Calculated properties

Crystal; Symmetry; System; Method; Remark; Result
Sc-Ta-Pd-Sn compound ScTaPd2Sn2; R3m; -; GGA-PBE; -; "lattice parameter a 4.453 Å; c-axis length 21.93 Å; density 8.944 g/cm^3; mean distance to the closest neighbouring atom 2.689 Å"
ordered Hf0.75Ti0.25O2; C222; -; r²SCAN; -; enthalpy of formation -3.75 eV per atom
SrHfO3; Imma; -; PW91; doubtful: it includes the strain energy of another functional's geometry; energy relative to the I4/mcm phase -4.60 meV per atom
In2Ga3P2As3; Imm2; at 1 GPa; r²SCAN; -; calculated energy band gap 0.87 eV